First-principles data

Compound  Symmetry  System  Functional  Remark  Result
SiC  P63mc, #186  substitutional Nb on the Si site at the C core of the basal 90° Shockley partial dislocation, 4H polytype, Burgers vector 1/3⟨1-100⟩, line along ⟨11-20⟩, glide plane (0001), core structure: glide set, with the double-period reconstruction, one defect per 12.3 Å of line  r2SCAN  an electronic state is unsure  distance from Nb to its nearest atom (in the bulk, charge +1) 2.02 Å; Löwdin charge of Nb (in the bulk, charge +1) 1.23 e
amorphous gallium zinc oxide with an atomic Ga:Zn ratio of 2:1  -  Zn atom (bonded to 4 O; 1.69 Å from the defect) at an O vacancy (charge +2; the missing O was bonded to 2 Ga and 1 Zn; nearest metals Zn at 1.7 Å, Ga at 2.2 Å, Ga at 2.6 Å, Ga at 3.1 Å and Zn at 3.1 Å)  HSE06 on r2SCAN geometries  such values missed their lab check; a learned potential made the glass; includes a lasting rearrangement of the glass  quadrupole coupling C_Q of ⁶⁷Zn -14.7 MHz
amorphous gallium zinc oxide with an atomic Ga:Zn ratio of 5:1  -  Zn atom (neighbours O at 1.97, 1.98, 1.99, 2.20 and 2.33 Å; nearest metal Ga at 2.90 Å; 4.15 Å from the defect) at an O vacancy with one H 2.5 Å away (charge 0; as H on metal; the missing O was bonded to 2 Ga and 1 Zn; the metals nearest to the vacant site are Ga at 1.7 Å, Ga at 1.8 Å, Zn at 2.4 Å, Ga at 2.9 Å and Ga at 3.1 Å)  LAK on r2SCAN geometries  a learned potential made the glass; this form is never the stable one in HSE06  net s spin on the atom (in its PAW sphere) 0.002 electrons; net p spin on the atom (in its PAW sphere) 0.002 electrons; net d spin on the atom (in its PAW sphere) 0.002 electrons
monoclinic ZrO2  P21/c  Al on Zr's site next to N on O's site, charge +3, spin 1/2, on the O site with 3 Zr at a mean 2.09 Å, about C1 symmetry, nucleus: Zr with 7 O at 2.07 to 2.31 Å, 3.23 Å from the atom with the most spin  r2SCAN on HSE06 geometries  the isotropic part lacks core polarization; in a test radical the isotropic part was over 25% off the all-electron value  axial ⁹¹Zr hyperfine coupling b (A∥ = a + 2b) -3.27 MHz
a-SiO2 with 1.4 free OH/nm²  -  ligand transfer O* + SOBr2 → O-SOBr* + Br*, which hands Br to a top Si atom (originally bonded to 4 O), in-plane supercell area: 1.45 nm2  ωB97M-V//r2SCAN+rVV10  not checked against measurements; a lower path may exist; one patch of a glass that a learned potential made; the barrier may be largely the molecule's release from another site; the site is in a strained three-membered ring; the surface is metastable, as it has a lower form  activation barrier (from the adsorbed state) 2.08 eV; transition-state energy (relative to the separated reactants) 1.14 eV; reverse barrier 2.36 eV; overall barrier (largest rise from any state to a later one) 2.08 eV
HCHO(ads) → CH2(ads) + O(ads) on Mo(110) at a Br precoverage of 6.2 nm⁻²  -  periodic surface cell of 1.12 square nanometres  optB88-vdW//rev-vdW-DF2  the same calculation in rev-vdW-DF2 missed its lab check on clean surfaces' barriers  activation barrier from the adsorbed reactant 0.29 eV; reverse activation barrier from the separately adsorbed products 2.11 eV; energy of the transition state less that on the clean surface, both relative to the gas 0.53 eV
hydroxylated monoclinic HfO2(001), with 7.6 bridging OH per nm²  -  C atom (bonded to H, O and 2 C) of intact adsorbed iPrOH, coverage 0.95 per nm²  HSE06 ΔSCF on r2SCAN+rVV10 geometries  its lab check passed, but had no case like this  core-level C 1s binding energy (from the vacuum level of the adsorbate-free surface, calibrated to one measured line) 292.19 eV
zinc-blende ZnS  -  H interstitial adjacent to the H interstitial, charge 0, D2d symmetry, local vibrational mode: the 4th highest of 4, a hindered rotation of H2, far from harmonic, degenerate, in a phonon gap  r2SCAN  its lab check passed, but had no case like this  harmonic wavenumber 228 cm-1
H2O at Al-terminated ZrAl3(110) (D0₂₃ phase)  -  -  optB88-vdW//rev-vdW-DF2  the same calculation in rev-vdW-DF2 missed its lab check  adsorption energy (negative if bound) -0.58 eV
amorphous indium zinc oxide with an atomic In:Zn ratio of 1:3  -  Zn atom (bonded to 4 O at 1.95 to 2.16 Å), undefected host, quenched structure no. 5  HSE06 on r2SCAN geometries  such values missed their lab check; a learned potential made the glass  quadrupole coupling C_Q of ⁶⁷Zn 26.3 MHz
a-InGaZnO (In:Ga:Zn = 1:3:2)  -  O atom (neighbours Ga at 1.79 Å (which has 4 O), Ga at 1.96 Å (5 O), In at 2.33 Å (4 O); 3.23 Å from the defect) at an O vacancy with one H 2.5 Å away (charge -1; as H on metal; the missing O was bonded to 2 In, 1 Ga and 1 Zn; the metals nearest to the vacant site are In at 1.8 Å, In at 1.9 Å, Ga at 2.3 Å, Zn at 2.5 Å and Zn at 3.7 Å)  HSE06 on r2SCAN geometries  such values missed their lab check; a learned potential made the glass; metals trap two of the electrons, and in HSE06 such forms are almost never as stable as charge +1  quadrupole coupling C_Q of ¹⁷O 5.63 MHz; field-gradient asymmetry η 0.31
V2N  P-31m  Ir on N's site, the lowest of the inequivalent sites  optB86b-vdW on r2SCAN geometries  not checked against measurements  solution energy (against bulk Ir and N2) 6.40 eV
reaction CpH* → (Cp)* + H* on Mo/Si-terminated tetragonal MoSi2(110)  -  -  harmonic transition-state theory on RPBE//rev-vdW-DF2  the barrier may be too low, as DFT didn't follow the whole path  log10 of the forward rate constant in s⁻¹ (200 °C) 4.2; log10 of the forward rate constant in s⁻¹ (300 °C) 5.9; log10 of the forward rate constant in s⁻¹ (400 °C) 7.1; log10 of the backward rate constant in s⁻¹ (300 °C, per site at unit coverages) 8.5; log10 of the reaction probability per collision from the gas (300 °C) -9.3
diamond-cubic Ge  Fd-3m  In on Ge's site next to a vacancy of Ge, at the measured lattice, charge -3, atom: Ge with 3 Ge at 2.46 to 2.49 Å and 1 In at 2.83 Å, 2.2 Å from the defect  r2SCAN ΔSCF  such values missed their lab check; one k-point can split like atoms by about 0.3 eV  core-level Ge 2p binding-energy shift (relative to the perfect crystal) -1.09 eV; initial-state part of the Ge 2p shift (relative to the perfect crystal) -1.01 eV; final-state (screening) part of the Ge 2p shift (relative to the perfect crystal) -0.08 eV
TaB2  P6/mmm, #191  O interstitial, energetically favored site, oxygen surrounded by 2 B, supplied by H2O decomposition giving off H2  PBEsol on rescaled r2SCAN geometries  not checked against measurements; the real crystal is probably full of vacancies, unlike this ideal one  solution energy (without zero-point energy) 4.31 eV; solution energy (with zero-point energy from r2SCAN) 4.14 eV
clean Ru(0001)  -  ordered monolayer of the carboxylic acid C12H25NO2 (R-COOH → RCOO* + ½ H2, R = 11-aminoundecyl)  optB88-vdW on rev-vdW-DF2 geometries  not checked against measurements; a small difference, which magnifies errors  reaction energy per added molecule (on going from 3.97 to 4.54 per nm², negative if favourable) -2.8 eV; reaction energy per added molecule (on going from 4.54 to 5.29 per nm², negative if favourable) -2.4 eV
aqueous [Ga(C2O4)3]³⁻  -  octahedral, singlet, ligand bound by 6 carboxyl O; ligand, in any protonation state: oxalate  B3LYP-D4/C-PCM with no outer waters  -  bond length from Ga to the ligand's carboxyl O 1.992 Å
NbC  Fm-3m, #225  Ti in solid solution, element-rich limits at μi = μi(pure element) or where a vacancy formation energy reaches zero, other compounds neglected  r2SCAN  not checked against measurements; this route is in doubt  equilibrium activation energy of diffusion as an interstitial, from its most stable site (Nb-rich) 10.35 eV; equilibrium activation energy of diffusion as an interstitial, from its most stable site (C-rich) 10.42 eV
a-Ru54Mo36N10  -  simulated melt quench, clamped nuclei  LDA + Kubo-Greenwood on PBEsol geometries  the same calculation in r2SCAN missed its lab check on glasses; a learned potential made the glass  residual resistivity 111 μΩ cm
organosilicate glass (SiCOH) with CH3/Si = 1 (Si22C22O33H66 model)  -  one Kr atom  r2SCAN on r2SCAN+rVV10 geometries  not checked against measurements; the glass is a bond-switching model  solution energy at the lowest site (from the free gas, negative if bound, median over 5 cells) 0.02 eV
β-Si3N4  P63/m, #176  N-site vacancy adjacent to the H interstitial, N site surrounded by 3 Si atoms averaging 1.73 Å away, m_tot(q = +2) = 0 μB, m_tot(q = +1) = 1 μB  DD-r2SCAN  one charge is never the lowest (negative U); other motions may carry the capture; such barriers missed their lab check, and real ones can be far lower  Marcus capture barrier (electron capture at charge +2) 1.32 eV
MoN  Pnma, #62  vacancy-mediated Hf diffusion, on the Mo site, paired with a V_Mo, axes b < c < a  PBEsol on r2SCAN geometries  not checked against measurements; the perfect host can distort, which makes this less sure; a structure wasn't relaxed in its final electronic state; activation energies built on it missed their lab check  migration barrier (along [010]) 3.26 eV; upper bound on the migration barrier (within the (100) plane) 3.51 eV; upper bound on the migration barrier (in all three dimensions) 3.51 eV; top of the highest hop in which the guest moves (above the lowest guest-vacancy pair) 2.91 eV
a-InGaZnO4 (6.9 OH/nm²)  -  band of the Ga-O stretch of OH bonded to Ga (the lower in wavenumber of 2 such; one mode per cell) at the reacting site before the step O-H* + TiCl4 → O-TiCl3* + HCl, slab model with a cell area of 1.2 nm²  PBEsol  one small patch, and a learned potential made the glass  mean length of the stretching bonds 1.829 Å
elementary step N2H4(ad) → NH2NH(ad) + H(ad) on acac-modified Rh(211) (ligand density 1.7 nm⁻²)  -  1.78 nm² cell, acac: acetylacetonate  harmonic transition-state theory on rev-vdW-DF2  this method missed its lab check on clean surfaces' barriers  log10 of the forward rate constant in s⁻¹ (200 °C) 6.6; log10 of the forward rate constant in s⁻¹ (300 °C) 7.8; log10 of the forward rate constant in s⁻¹ (400 °C) 8.7; log10 of the backward rate constant in s⁻¹ (300 °C, per site at unit coverages) 5.3